Computed values

formula	symmetry	case	functional	remark	result
gallium nitride (GaN)	-	H interstitial neighboring a F interstitial (H_i–F_i), spin state with total moment 1 μB for defect charge +1 and 0 μB for defect charge 0, metastable form of the defect at charge 0	HISS	the same atoms are lower as another defect; the carrier changes its orbital on the way; from an extrapolated curve; such barriers missed their lab check, and real ones can be far lower	Marcus-theory energy barrier to electron capture, initial charge +1 0.19 eV; classical hole capture barrier at charge 0 from the configuration coordinate diagram 0.42 eV; activation barrier for capture of a hole at charge 0, Marcus model 0.21 eV
non-crystalline HfO2 on top of a single WSe2 monolayer	-	O atom (bonded to 2 Hf at 1.92 to 2.00 Å with an angle of 102°; 3.3 Å from the defect's centre; 1.4 Å into the amorphous HfO2 from the interface) at an O vacancy with added H (charge +1; 1.9 Å into the amorphous HfO2 from the interface) in a stack	PBEsol ΔSCF on HSE06+D3(BJ) geometries	atoms' shifts narrowly missed their lab check; one small model of the interface	O 1s binding energy shift relative to the average inside the defect-free amorphous HfO2 -0.58 eV; ΔE_init(O 1s) relative to the mean binding energy inside defect-free a-HfO2 -0.50 eV; O 1s CLS, screening part (ref. mean line inside defect-free a-HfO2) -0.08 eV
interstitial F near the interface of amorphous Al2O3 on amorphous InGaZnO4	-	0.2 Å into the amorphous Al2O3 from interface 1, bonded to 2 Al at charge +1, bonded to 3 Al at charge -1, Fermi level at the VBM of amorphous InGaZnO4, against F2 molecules	HSE06	one site in one model; not checked against measurements	formation energy of the defect with charge q = -1 -0.05 eV
Ge_Zn + H near the interface of amorphous HfO2 on amorphous InGaZn4O7	-	1.7 Å deep in a-InGaZn4O7, measured from interface 1	r2SCAN	one site in one model; not checked against measurements	passivation reaction energy referenced to H2 molecules, with the Fermi level at mid-gap of amorphous InGaZn4O7 (negative = exothermic) -1.43 eV
tetragonal Al2SbAs	P-4m2	substitutional Ir impurity at the Al site (Ir_Al), atomically ordered alloy, each species in equilibrium with its pure elemental phase	HSE06	a hybrid suits this metal reservoir poorly; not checked against measurements	formation energy with the Fermi level at midgap 2.06 eV; favoured charge state with the Fermi energy at the middle of the band gap 0.00 e; energy of formation for net charge +1 with the electron chemical potential at the VBM 1.79 eV; energy of formation for net charge 0 with the electron chemical potential at the VBM 2.06 eV; energy of formation for net charge -1 with the electron chemical potential at the VBM 3.23 eV
short-circuited Mo(110)/Pca2_1-Hf0.5Zr0.5O2(001)/Mo(110) heterostructure	-	8 cation planes thick, ordered alloy, bcc Mo strained to fit the film, abrupt single-domain model, polarization relative to cubic fluorite, W replacing the metal in the top electrode's first plane	TASK on r²SCAN+rVV10 geometries	not checked against measurements	polarisation-induced change in mean electron barrier Δφ_n (both interfaces, up state minus down state) 0.25 eV
amorphous multicomponent oxide with In, Ga and Zn cations in a mole ratio of 4:1:1	-	In atom (with a share of the trapped electrons; neighbours O at 2.18, 2.22, 2.24 and 2.45 Å; nearest metal Ga at 2.68 Å; 1.72 Å from the defect) at an O vacancy holding one H (charge -1; as H on metal; the missing O was bonded to 1 In and 2 Ga; nearest metals Ga at 1.6 Å, In at 1.7 Å, Ga at 2.1 Å, In at 3.5 Å and In at 3.6 Å)	r2SCAN	a learned potential made the glass; it may ionize in a larger cell; metals trap two of the electrons, and in HSE06 such forms are almost never as stable as charge +1	defect-induced increase in the s-electron population of the atom's sphere 0.17
amorphous multicomponent oxide with In, Ga and Zn cations in a mole ratio of 1:1:2	-	Zn atom (bonded to 4 O; 3.38 Å from the defect) at interstitial H (charge +1; as a hydroxyl; nearest metals Zn at 2.4 Å, Zn at 2.6 Å, Ga at 2.6 Å, In at 2.8 Å and Ga at 2.8 Å)	HSE06 on r²SCAN geometries	such values missed their lab check; a learned potential made the glass	zinc-67 quadrupolar coupling C_Q -7.4 MHz
rutile tin dioxide	-	substitutional Zn impurity at the Sn site (Zn_Sn), charge 0, spin 1, about C2v symmetry, nucleus: Sn with 6 O at 1.99 to 2.16 Å, 2.16 Å from the atom with the most spin, mean of 2 alike	DD-PBE0 on HSE06 geometries	a lower, rearranged state exists	∫(ρ↑ − ρ↓) dV over the atom's Voronoi cell -0.006 electrons
hydroxylated (101) face of α-cristobalite SiO2 with 4.9 OH nm⁻² present as single silanols	-	band of the antisymmetric C-H stretch of CH3 bonded to N (the lower in wavenumber of 2 such; 7 modes per cell) at the reacting site after the step Mg-O-H* + Hf(NMe2)4 → Mg-O-Hf(NMe2)3* + HNMe2 (earlier: MgCp2 binds at O-H and loses Cp as CpH, then H2O replaces the grafted group's Cp with OH, releasing CpH), lateral cell size 1.6 nm²	r²SCAN+rVV10	such values missed their lab check in r2SCAN+rVV10; the product may have lower forms	intensity-weighted mean harmonic frequency 2984 cm-1; band position with Morse anharmonic correction 2851 cm-1; harmonic wavenumber ν̃ of the deuterated analogue (D instead of H) 2210 cm-1
beta-Ga2O3	C2/m	Ca on Ga's site next to a vacancy of Ga, in its lowest form at each charge	r2SCAN	the supercell may bias an open shell's anisotropy; not checked against measurements	dE_f/dε_∥ ((001) biaxial strain, tension positive, charge state -1, E_F = E_VBM) -289 meV/%; dE_f/dε (uniaxial stress ∥ [100], tensile ε > 0, q = -1, E_F = E_VBM) -94 meV/%
amorphous multicomponent oxide with In, Ga and Zn cations in a mole ratio of 2:1:3	-	In atom (neighbours O at 2.15, 2.16, 2.19 and 2.44 Å; nearest metal Zn at 3.03 Å; 1.8 Å from the defect) with the most spin in its sphere at an O vacancy with one H 3.0 Å away (charge 0; as H on metal; the missing O was bonded to 2 In and 2 Zn; the metals nearest to the vacant site are In at 1.8 Å, Zn at 2.1 Å, Zn at 2.1 Å, Zn at 2.5 Å and Zn at 3.4 Å)	HSE06 on r²SCAN geometries	a learned potential made the glass; the structure isn't a minimum in HSE06; this form is never the stable one in HSE06	spin-up minus spin-down s-electron count in the atomic PAW sphere 0.116 electrons; spin-up minus spin-down p occupancy of the atom's PAW sphere 0.067 electrons; n_d↑ − n_d↓ in the atom's PAW sphere 0.007 electrons
V_O in a-In-Ga-Zn-O (In:Ga:Zn = 10:1:1)	-	-	HISS + transition-state theory with r²SCAN prefactors	a learned potential made the glass; not checked against measurements	standard deviation over samples of E_a for defect diffusion, charge state +2, T from 100 to 400 °C 0.16 eV
MoCl5 on Ge(100)(2×1) with a single OH and a single H on each dimer, the OH groups aligned on one side of the row	-	undissociated, 0.78 molecules/nm²	r²SCAN+rVV10	a bond of the surface opens	adsorption-induced deformation energy of the surface 2.66 eV; adsorbate distortion energy 1.60 eV; ΔE_int of the deformed adsorbate and slab -6.23 eV; nonlocal dispersion contribution to the adsorption energy -0.52 eV; change in zero-point vibrational energy on adsorption 0.02 eV; highest-frequency harmonic mode of the adsorbate 426 cm-1
HZO (HfZrO4)	P2_1	substitutional K impurity at the Hf site (K_Hf), atomically ordered alloy	HSE06	a charge may not be stable; a further charge may be stable	most positive stable charge state 2 e
amorphous In-Zn oxide (In:Zn = 1:2)	-	O atom (neighbours Zn at 1.93 Å (which has 3 O), Zn at 2.01 Å (4 O), In at 2.18 Å (6 O), In at 2.20 Å (5 O); 2.59 Å from the defect) at an O vacancy (charge +2; the missing O was bonded to 3 In and 1 Zn; nearest metals In at 2.2 Å, Zn at 2.2 Å, In at 2.5 Å, In at 2.5 Å and Zn at 3.2 Å)	r²SCAN with half a core hole	such values missed their lab check; a learned potential made the glass; includes a lasting rearrangement of the glass	ΔE_onset (O K-edge XAS, relative to the same atom without the defect) -0.47 eV; O K-edge XAS centroid shift vs. the same atom in the defect-free structure -0.11 eV
amorphous-phase TiSi2O6	-	one CO molecule, at one cell's bottleneck, in a ring of 1 Ti, 7 Si and 8 O atoms, centred 1.7 Å from the nearest atom of the undisturbed glass, closest contact O to O 2.58 Å	r²SCAN on r²SCAN+rVV10 geometries	not checked against measurements; a learned potential made the glass	overall permeation barrier along the optimal minimum-energy path (MEP) through the glass, referenced to the isolated gas species 1.13 eV; diffusion energy barrier ΔE_diff (top of the easiest pathway through the glass, with the lowest-energy site as zero) 1.46 eV
the aqueous cleavage of the Si-N bond of Si(NHSiH3)(NH2)2-NHSiH3 (a cluster model of silicon nitride) by water	-	3 further explicit waters, in pure water, associative path	LC-ωPBE-D3(BJ)/SMD//B3LYP-D4	this method missed its lab check	Gibbs free energy change for forming the third intermediate (adduct) from the isolated reactants at 25 °C 35.7 kJ mol⁻¹
gas-phase ion-pair formation e⁻ + CoCp(py) → CoCp⁻ + pyridine⁺ + e⁻	-	py: pyridine	B2GP-PLYP-D3(BJ)//ωB97X-D3(BJ)	not checked against measurements; a structure keeps a stray imaginary mode	thermochemical threshold at 0 K 9.94 eV
gallium zinc oxide (amorphous, 1 Ga per 2 Zn)	-	O atom (neighbours Ga at 1.87 Å (which has 4 O), Zn at 2.01 Å (4 O), Zn at 2.06 Å (4 O), Zn at 2.12 Å (5 O)), pristine, quenched model 4, 1 eV broadening, energies calibrated against the measured ZnO peak	r²SCAN with half a core hole	not checked against measurements; a learned potential made the glass	maximum cross-section σ_max of the 1st of 3 O K-edge absorption peaks 1.41 Mb; peak absorption cross section at the oxygen K edge (2nd peak out of 3) 0.71 Mb; O K-edge XANES peak cross-section (peak 3 of 3) 0.72 Mb
buckled-dimer Si0.5Ge0.5(100)p(2×2) surface without adsorbates	-	N atom (bonded to H and 2 C, and to Si of the surface) of intact adsorbed HNMe2, areal coverage of 0.82 per square nanometer	HSE06 ΔSCF on r²SCAN+rVV10 geometries	one random arrangement of the alloy	N 1s core-level binding energy (CLBE, from the surface's pre-adsorption vacuum level, aligned to one measured peak) 406.19 eV
aluminum fluoride (AlF3)	-	recoiling F atom, α-AlF3, recoil atom with 2 Al neighbours, 176 atoms, 0 K, launched along [-0.58 -0.37 0.94 1] at 82° to the nearest bonded neighbour, passing 0.9 Å from the F atom 2.8 Å along the track, one 18.8 eV trajectory	r2SCAN	not checked against measurements	maximum potential energy along the trajectory relative to the perfect crystal 13.01 eV
zinc cluster (n = 5) on a monolayer MoS2 support	-	most stable of the structures adsorbed flat	r²SCAN+rVV10	-	d_min(Zn-Zn) in the cluster 2.54 Å; distance to the nearest surface S atom 2.84 Å; sum of the Bader charges of the cluster atoms 0.69 e; net spin magnetization of the cluster by Hirshfeld partitioning 0.0 Bohr magnetons; E_adh, frozen free-cluster reference (positive = bound) 1.80 eV
ZrSiO4	I41/amd	vacancy of Zr next to interstitial H, charge -3	r2SCAN	such values missed their lab check, which had only other elements	ΔE_B(Zr 3d) w.r.t. perfect bulk (initial-state approx., 1 atom, 3.2 Å from defect center) -0.86 eV; ΔE_B(Zr 3d) w.r.t. perfect bulk (initial-state approx., 1 atom, 4.1 Å from defect center) -1.25 eV